Computed values

Task: estimate the DD-r²SCAN result for interstitial Ti in monoclinic HfO2 [P21/c] (net spin 0 μB at charge +2 and 1 μB at charge +1) (remark: the spin is unsure; a lower electronic state was found; the host also self-traps holes; such values missed their lab check).
Answer: emission width at 0 K (hole capture at charge +1) 0.50 eV